DFT results

Within r²SCAN on r²SCAN+rVV10 geometries, a freestanding (211)-oriented antipolar Pbca Hf0.5Zr0.5O2 thin film with a thickness of 5 cation layers (bare slab biaxially strained by -1.5%, Hf and Zr on alternating cation planes, indices based on a 10.0 × 5.2 × 5.1 Å unit cell) (remark: not checked against measurements) is found to have a surface energy per unit area (mean of both faces, relative to the equally strained crystal) of 1.22 J/m2, a ΔE vs. unstrained bulk m-phase (P21/c) of 402.1 meV per cation, a bulk energy difference ΔE (equally strained parent crystal minus unstrained monoclinic P21/c) of 67.6 meV per cation and a magnitude of the vacuum-level offset between the two faces of 0.06 eV.